Simulation summary

DD-PBE0 on r²SCAN geometries predicts that an Ni atom inserted into amorphous In2O3 (in charge state +2, EF = (E_VBM + E_CBM)/2, averaged over the most favourable site per cell) (remark: not checked against measurements; a learned potential made the glass; charge or spin leaves the guest in some cells; an electronic state is unsure; this method may prefer other sites) has a solution energy referenced to the isolated Ni atom of -6.18 eV.

r²SCAN gives the He–vacancy complex in cubic Pd in Fm-3m (He adjacent to 12 Pd, incl. vacancy formation, μ_He from He(g)) (remark: not checked against measurements; run without spin, though r2SCAN would give the crystal moments) a solution energy without ZPE correction of 2.27 eV and a zero-point-corrected energy of solution ΔE_sol of 2.34 eV.

PBEsol on r²SCAN geometries gives K on Mo's site in Mo3Si in Pm-3n (remark: not checked against measurements) a solution energy of K relative to bulk K and bulk Mo of 6.32 eV.

r²SCAN predicts that Sb on the W site (Sb(W)) in cubic WN in Pm-3m (remark: not checked against measurements) has a solution energy of Sb relative to bulk Sb and bulk W of 5.16 eV.

PBEsol on r²SCAN geometries predicts that Bi on W's site in W in Im-3m (remark: not checked against measurements) has a Bi defect formation energy (reference: elemental bulk Bi) of 3.63 eV.

r²SCAN predicts that F in an interstitial position (F(i)) in cubic NbC in Fm-3m (ground-state site, kick-out geometry with F on the C site, F neighbors: 6 Nb and 4 C, matrix C shifted off-lattice, F source: HF, by-product: H2) (remark: not checked against measurements; the defect's cell may have distorted, which slightly raises its energy) has a solution energy without ZPE correction of 4.08 eV and a zero-point-corrected energy of solution ΔE_sol of 4.01 eV.

r²SCAN+rVV10 on rescaled r²SCAN geometries gives the V_Zr–S complex in orthorhombic ZrSi2 in Cmcm (S next to 2 Si and 5 Zr, displaced Si neighbours, energy includes creating the vacancy, H2S precursor with H2 by-product as S source, removed Zr to pure Zr) (remark: not checked against measurements) a solution energy without ZPE correction of 4.53 eV and a heat of solution with the ZPE correction calculated in r2SCAN of 4.44 eV.

HSE06 on r²SCAN geometries predicts that an excess Be atom dissolved in fluorosilicate glass (SiOF) at 7% F (q = 0, ensemble mean over amorphous models, lowest-energy site in each) (remark: not checked against measurements; the glass is a bond-switching model) has a solution energy referenced to the isolated Be atom of -2.98 eV.